{"formula": "perovskite-type SrTiO₃/SrZrO₃ superlattice with (110) interfaces", "case": "alternating 1 and 1 cation planes, zero stress, space group P21", "xc": "r2SCAN+rVV10", "remark": "not checked against measurements", "average length of the bonds to strontium [Å]": 2.717, "shortest nearest-neighbour bond length at Sr sites [Å]": 2.508, "effective coordination number of Sr": 9.3, "largest strontium shift from the ideal position [Å]": 0.13, "average length of the bonds to zirconium [Å]": 2.077, "shortest nearest-neighbour bond length at Zr sites [Å]": 2.052}
{"formula": "SrTiO₃ perovskite with 2 Y on Ti sites and 1 oxygen vacancy per 8 f.u.", "case": "lowest-energy config. found, stress σ = 0, s.g. P1", "xc": "r2SCAN+rVV10", "remark": "not checked against measurements", "average length of the bonds to strontium [Å]": 2.691, "shortest nearest-neighbour bond length at Sr sites [Å]": 2.474, "effective coordination number of Sr": 8.7, "largest strontium shift from the ideal position [Å]": 0.27, "average length of the bonds to titanium [Å]": 1.908, "shortest nearest-neighbour bond length at Ti sites [Å]": 1.830}
{"formula": "layered Ruddlesden-Popper perovskite Sr₂TiO₄", "case": "(001) film coherently strained to SrRuO₃, space group I4/mmm", "xc": "r2SCAN+rVV10", "remark": "not checked against measurements", "average length of the bonds to strontium [Å]": 2.667, "shortest nearest-neighbour bond length at Sr sites [Å]": 2.459, "effective coordination number of Sr": 8.6, "largest strontium shift from the ideal position [Å]": 0.03, "average length of the bonds to titanium [Å]": 1.961, "shortest nearest-neighbour bond length at Ti sites [Å]": 1.955}
{"formula": "Y/Nb-substituted SrTiO₃ in the perovskite structure (1 Ti-site Y and 1 Ti-site Nb per 8 f.u.)", "case": "lowest-energy config. found, stress σ = 0, s.g. P1", "xc": "r2SCAN+rVV10", "remark": "not checked against measurements", "average length of the bonds to strontium [Å]": 2.702, "shortest nearest-neighbour bond length at Sr sites [Å]": 2.476, "effective coordination number of Sr": 9.8, "largest strontium shift from the ideal position [Å]": 0.22, "average length of the bonds to titanium [Å]": 1.941, "shortest nearest-neighbour bond length at Ti sites [Å]": 1.825}
{"formula": "Ruddlesden-Popper Sr2TiO4 with 2 Pb for Sr in 4 formula units", "case": "lowest arrangement found, stress-free, space group P-1", "xc": "r2SCAN+rVV10", "remark": "not checked against measurements", "average length of the bonds to strontium [Å]": 2.662, "shortest nearest-neighbour bond length at Sr sites [Å]": 2.465, "effective coordination number of Sr": 8.6, "largest strontium shift from the ideal position [Å]": 0.07, "average length of the bonds to lead [Å]": 2.527, "shortest nearest-neighbour bond length at Pb sites [Å]": 2.363}
{"formula": "SrTiO₃ (perovskite, 8 f.u. cell, 4 Ca in place of Sr)", "case": "one special quasirandom structure, (110) epitaxial film, biaxial misfit strain +2%, P1", "xc": "r2SCAN+rVV10", "remark": "not checked against measurements; for one orientation of the dopants", "average length of the bonds to strontium [Å]": 2.701, "shortest nearest-neighbour bond length at Sr sites [Å]": 2.471, "effective coordination number of Sr": 10.2, "largest strontium shift from the ideal position [Å]": 0.20, "average length of the bonds to calcium [Å]": 2.534, "shortest nearest-neighbour bond length at Ca sites [Å]": 2.370}
{"formula": "SrHfO₃ perovskite with 2 Ga on Hf sites and 1 oxygen vacancy per 8 f.u.", "case": "lowest arrangement found, stress-free, space group Amm2", "xc": "r2SCAN+rVV10", "remark": "not checked against measurements", "average length of the bonds to strontium [Å]": 2.714, "shortest nearest-neighbour bond length at Sr sites [Å]": 2.462, "effective coordination number of Sr": 8.8, "largest strontium shift from the ideal position [Å]": 0.16, "average length of the bonds to hafnium [Å]": 2.069, "shortest nearest-neighbour bond length at Hf sites [Å]": 2.041}
{"formula": "perovskite-type SrTiO₃/CaHfO₃ superlattice with (001) interfaces", "case": "1/1 periodicity in cation planes, stress-free cell of Pc symmetry", "xc": "r2SCAN+rVV10", "remark": "not checked against measurements", "average length of the bonds to strontium [Å]": 2.648, "shortest nearest-neighbour bond length at Sr sites [Å]": 2.449, "effective coordination number of Sr": 8.4, "largest strontium shift from the ideal position [Å]": 0.14, "average length of the bonds to calcium [Å]": 2.508, "shortest nearest-neighbour bond length at Ca sites [Å]": 2.375}